Simulation summary

Crystal, Space group, Functional, Result
Ba8PtAg2Au, P2/m, r2SCAN, ω_p 2.02 eV; RMS Fermi velocity 2.98 ×10⁵ m/s; ρ·λ 39.5 ×10⁻¹⁶ Ω m²; lowest Drude plasma frequency 1.73 eV; maximum Drude plasma frequency 2.26 eV; resistivity × MFP along the best axis 31.8 ×10⁻¹⁶ Ω m²
SrZn3Sb3, P63/m, r2SCAN+rVV10, ω_p 2.23 eV; RMS Fermi velocity 3.95 ×10⁵ m/s; ρ·λ 40.7 ×10⁻¹⁶ Ω m²; lowest Drude plasma frequency 1.90 eV; maximum Drude plasma frequency 2.77 eV; resistivity × MFP along the best axis 25.9 ×10⁻¹⁶ Ω m²
Y2MgCu, Cmcm, r2SCAN, ω_p 3.08 eV; RMS Fermi velocity 3.37 ×10⁵ m/s; ρ·λ 18.9 ×10⁻¹⁶ Ω m²; lowest Drude plasma frequency 2.42 eV; maximum Drude plasma frequency 3.75 eV; resistivity × MFP along the best axis 13.3 ×10⁻¹⁶ Ω m²
InTiTe2, P-3m1, r2SCAN+rVV10, ω_p 2.59 eV; RMS Fermi velocity 4.44 ×10⁵ m/s; ρ·λ 36.8 ×10⁻¹⁶ Ω m²; lowest Drude plasma frequency 2.44 eV; maximum Drude plasma frequency 2.86 eV; resistivity × MFP along the best axis 34.4 ×10⁻¹⁶ Ω m²
YbPt4Hg, F-43m, r2SCAN, ω_p 4.23 eV; RMS Fermi velocity 2.93 ×10⁵ m/s; ρ·λ 12.4 ×10⁻¹⁶ Ω m²; charge-current spin polarization P_j 37 %
Sr2Ni, C2/m, r2SCAN+rVV10, ω_p 1.87 eV; RMS Fermi velocity 3.06 ×10⁵ m/s; ρ·λ 45.5 ×10⁻¹⁶ Ω m²; lowest Drude plasma frequency 1.58 eV; maximum Drude plasma frequency 2.21 eV; resistivity × MFP along the best axis 31.3 ×10⁻¹⁶ Ω m²
Hf2TiNiPd3As4, Pm, r2SCAN, ω_p 1.02 eV; RMS Fermi velocity 2.30 ×10⁵ m/s; ρ·λ 123 ×10⁻¹⁶ Ω m²; lowest Drude plasma frequency 0.73 eV; maximum Drude plasma frequency 1.18 eV; resistivity × MFP along the best axis 94.0 ×10⁻¹⁶ Ω m²
Os2B3, P63/mmc, r2SCAN, ω_p 4.93 eV; RMS Fermi velocity 7.28 ×10⁵ m/s; ρ·λ 15.8 ×10⁻¹⁶ Ω m²; lowest Drude plasma frequency 3.76 eV; maximum Drude plasma frequency 5.43 eV; resistivity × MFP along the best axis 13.5 ×10⁻¹⁶ Ω m²